DFT results

Cs2NiSb2 (Cmmm) / r2SCAN+rVV10 (remark: the magnetic order is undecided) / net moment 0.0 μB per atom
tetragonal TlTe$_2$ (thallium telluride) (I4/mmm) / r2SCAN+rVV10 / net moment 0.0 μB per atom